OH-terminated α-cristobalite SiO$_{2}$(101) with 4.9 OH nm⁻² as single silanols, reaction Sn-O-H* + GaMe3 → Sn-O-GaMe2* + CH4 (next cycle's ligand exchange; following O-H* + SnCl4 → O-SnCl3* + HCl and then O-SnCl3* + H2O → O-SnCl2(OH)* + HCl and then O-SnCl2(OH)* + H2O → O-SnCl(OH)2* + HCl and then O-SnCl(OH)2* + H2O → O-Sn(OH)3* + HCl; the grafted Sn is bonded to one O and one OH of the surface), in-plane supercell area of 1.63 nm² / HSE06-D3(BJ)//r2SCAN+rVV10 (remark: not checked against measurements; the starting surface has a lower form) / E(pre-reaction complex) − E(surface) − E(gas-phase reactant) -0.94 eV / ΔE$_{rxn}$ (separated reactants → separated products) -1.57 eV / reaction energy from isolated reactants to adsorbed products (before desorption) -1.77 eV / desorption energy of the gaseous byproduct 0.20 eV